Computed values

Task: estimate the rVV10 result for N2Se3O2 in C2/c (remark: doubtful).
Answer: volume per atom 18.0 Å³/atom

Q: What does optB88-vdW give for GaIn3TeSe2S in Pm?
A: The volume per atom is 27.5 Å³/atom.

Q: What does PET-OMat-S (machine-learned potential) give for Ga5InSb6 in Pmm2 (remark: without LO-TO splitting)?
A: The highest-frequency Γ mode without LO–TO splitting is 207 cm^-1.

Q: What does PET-OMAD-S (machine-learned potential) give for rhombohedral Sb (+3% biaxial strain in the (10-10) plane)?
A: The lowest optical-branch frequency at the BZ center (negative for an imaginary mode) is 88.89 cm^-1.

Q: What does PET-MAD-S 1.6 (machine-learned potential) give for Zn2RhCa in R3m?
A: The volume per atom is 20.2 Å³/atom.

Q: What does TASK give for Ga4NPAs2 in P-4m2?
A: The calculated direct gap E_g,dir is 0.872 eV.

Task: estimate the DD-r2SCANH result for HfScYMgO6 in R3 (-3.6% biaxial strain in the (0001) plane).
Answer: calculated direct gap E_g,dir 7.591 eV

Task: estimate the DFT (LDA) result for ZrSiC2 in P6_3mc.
Answer: ΔH_f 0.01 eV/atom

Experimentally, WSi2 (hexagonal, P6222) has a band gap of 0.4 eV (film, thermal gap from intrinsic region above 800 K, metastable phase, sheet resistivity vs temperature).
Q: What does LAK give for WSi2 in Fddd?
A: The calculated E_g is 0.00 eV.

Task: estimate the DFT-PBEsol result for AlZr2SiGe in Imm2.
Answer: lowest optical-branch frequency at the BZ center (negative for an imaginary mode) 110.5 cm^-1

Q: What does DFT-r2SCAN give for Au2BaP2 in P2_1/m (remark: doubtful: this method may have relaxed the cell to another structure than the given one)?
A: The volume per atom is 21.5 Å³/atom.

Q: What does DFT (LDA) give for ZrSbSe in Immm?
A: The average DOS within approximately ±0.2 eV of the Fermi level is 0.173 states/eV per atom.

Task: estimate the PET-OMAD-S (machine-learned potential) result for MgKRbH4 in I4mm.
Answer: ΔH_f -0.28 eV/atom

Q: What does DFT (LDA) give for NiMo in Pmma (remark: doubtful)?
A: The avg. Fermi velocity v_F is 3.241 10⁵ m/s.

Task: estimate the DFT-r2SCAN result for GaCd3La4 in R-3m (on the lattice of La4Zn3Ga).
Answer: average nearest-neighbor distance ⟨d_NN⟩ 3.180 Å and mean distance d_avg of the 8 nearest atoms from the Cd site 3.283 Å

Task: estimate the DFT-r2SCAN result for TlCsI2 in R3m.
Answer: orientationally averaged electronic relative permittivity ε_r,∞ 3.559, n_∞ (orientational average) 1.887 and linear birefringence (e-ray index minus o-ray index) -0.031

Task: estimate the vdW-DF2 result for BeKAs in P-6m2.
Answer: Debye temperature derived from elastic moduli 360.2 K

Task: estimate the HISS+SOC result for Mg3SSeTe in Cm (remark: doubtful).
Answer: hole effective mass (harmonic mean over directions) 0.683 m₀

Q: What does HSE06+D3(BJ) give for CdPbSeTe in P3m1 (on the lattice of CdSnSeTe) (remark: doubtful: the gap is so narrow that the bands may be crossed or inverted)?
A: The calculated direct gap E_g,dir is 0.193 eV.

Task: estimate the DFT-PBEsol result for Al2B2N2SbAs in Cm (remark: without LO-TO splitting).
Answer: highest-frequency Γ mode without LO–TO splitting 833 cm^-1

Task: estimate the PET-OMat-S (machine-learned potential) result for CuZn2Fe in P4/mmm.
Answer: volume per atom 12.8 Å³/atom

Q: What does DFT-PBEsol give for In2CuSbSe2 in I-4m2 (on the lattice of CuIn2AsSe2)?
A: The lowest optical-branch frequency at the BZ center (negative for an imaginary mode) is 14.98 cm^-1.

Task: estimate the DFT-PBEsol result for LiNaCs2Se2 in P-4m2.
Answer: maximum zone-centre vibrational frequency of the computational cell 276.4 cm^-1

Task: estimate the DFT-r2SCAN result for LaAuZnP2 in P3m1 (on the lattice of LaAuZnAs2).
Answer: average nearest-neighbor distance ⟨d_NN⟩ 2.633 Å and average distance from the P site to the atoms in its nearest-neighbour shell 2.752 Å

Task: estimate the WC result for Au4K4SeS3 in Pm (remark: doubtful: it includes the strain energy of another functional's geometry).
Answer: ΔH_f -0.71 eV/atom

Q: What does DFT-HSE06 give for Pd7V in I4/mmm (-1% uniaxial strain along [110])?
A: The average DOS within approximately ±0.2 eV of the Fermi level is 0.425 states/eV per atom, the E_strain is 0.933 meV per atom and the stress along the uniaxial loading direction (positive for tension) is -2.272 GPa.

Q: What does MACE-MPA-0 (machine-learned potential) give for LaMn2Al2C in P4/mmm?
A: The volume per atom is 15.2 Å³/atom.

Q: What does DFT (LDA) give for CuPtZr6 in Pm-3?
A: The volume per atom is 19.0 Å³/atom.

Q: What does DFT-r2SCAN give for Al2Ga3InN6 in Cm?
A: The lowest optical-branch frequency at the BZ center (negative for an imaginary mode) is 99.84 cm^-1.

Q: What does r2SCAN+D3(BJ) give for Zn5S2Se2Te in R3m?
A: The volume per atom is 22.2 Å³/atom.

Task: estimate the DFT-r2SCAN result for AlGa3P4 in R3m (-0.8% uniaxial strain along [0001]).
Answer: volume per atom 20.2 Å³/atom

Task: estimate the DFT (LDA) result for 3R-InAgO2 (-1.2% uniaxial strain along [1-100]).
Answer: lowest optical-branch frequency at the BZ center (negative for an imaginary mode) 78.15 cm^-1